DFT results

Task: estimate the SCAN result for AuTe2Ti6 (P-62m).
Answer: cell volume per atom 18.1 A^3/atom